When a sheet of SnSSe [C2/m] (1 layer) is calculated with PET-MAD-S 1.6+D3(BJ) (machine-learned potential), the heat of formation is -0.44 eV per atom. When In substituting for Ge (site 3 of 4) in Ge2SiN4 [Pm] (1 in 12) is calculated with PBE (remark: doubtful: the moment doesn't fit the electron count, so bands are partly filled on this k-mesh), the total spin moment per cell is 0.714 Bohr magnetons and the highest spin moment of any atom is 0.149 Bohr magnetons. When Bi2SeSCl2 [Pmc21] is calculated with MACE-MPA-0+D3(BJ) (machine-learned potential) (remark: doubtful: it relaxed to a cell whose proportions differ from the given one's by over 8%), the modulus of rigidity (Hill average) is 9.42 GPa, the Young's modulus E in the Hill approximation is 25.19 GPa, the highest Γ-point phonon frequency of the simulation cell is 269.9 cm⁻¹, the excess enthalpy over a mechanical mixture of Pnma BiSCl and Pnma BiSeCl is 8.742 meV per atom and the VRH Poisson's ratio is 0.337. When NiPdSi₂ [P2₁/m] is calculated with r2SCAN, the density of electronic states g(E) within roughly 0.2 eV on either side of the Fermi level is 0.301 states/eV per atom. We ran PBEsol on the (100) surface of TiTaCo2Si2 [Pmn21] (5.5 Å film) and found that its E_vac − EF is 4.63 eV. We ran r2SCAN on a (110)-oriented CsCl-type TiCo surface (d_slab = 10.5 Å) (remark: doubtful) and found that its E_vac − EF is 4.16 eV. We ran LDA on a free-standing 2D crystal of ordered FeSe₀.₅Te₀.₅ [P4mm] (1 layer thick) and found that its net magnetic moment μ is 1.06 μB/atom. When Nb substituting for Cr in NiCrO4 [Cmcm] (16.7% Nb) is calculated with PBEsol, the calculated HOMO-LUMO energy gap ΔEHL is 0.000 eV. We ran PBEsol on a neutral He interstitial in gray As [R-3m] (32-atom cell, from the pure elements) and found that its defect formation enthalpy ΔHf is 1.41 eV. We ran PBE on a neutral missing In atom (VIn) in InSc₂N₃ [Immm] (30 atoms/cell) (remark: doubtful: the moment doesn't fit the electron count, so bands are partly filled on this k-mesh) and found that its total spin moment per cell is 0.778 Bohr magnetons and its highest spin moment of any atom is 0.090 Bohr magnetons. When a (112̄0)-oriented ordered PbSe₀.₈Te₀.₂ surface [R3̄m] (d_slab = 6.5 Å) is calculated with PBEsol, the E_surf is 0.56 J/m^2. We ran PBE0@PBE on ordered Mg₀.₅Zn₀.₅Se [P3m1] and found that its calculated energy band gap is 3.20 eV. When a (112̄0)-oriented B₂NP surface [R3m] (d_slab = 7.3 Å) is calculated with LDA, the ionization potential is 5.26 eV. We ran mBJ on an As-for-S substitution (AsS) (site 2 of 3) in α-dialuminum trisulfide [P6₁] (site fraction 1/18) and found that its total spin moment per cell is 1 Bohr magnetons and its highest spin moment of any atom is 0.366 Bohr magnetons. When the (101) surface plane of manganese distannide (MnSn₂) [I4/mcm] (d_slab = 10.3 Å) is calculated with PBE, the density of electronic states g(E) within roughly 0.2 eV on either side of the Fermi level is 0.580 states/eV per atom, the DOS spin polarization near EF is -25.01 % and the highest spin moment of any atom is 3.383 Bohr magnetons. We ran PBEsol on Al3InP3As [Amm2] and found that its average distance from Al to its 4 nearest neighbors is 2.407 Å.